DFT results

- gaseous NbCl5(PMe3)⁻, doublet, anion of: pentachloro(trimethylphosphine)niobium: ωB97X-D3(BJ) maximum Cl–Nb–P valence angle 172 deg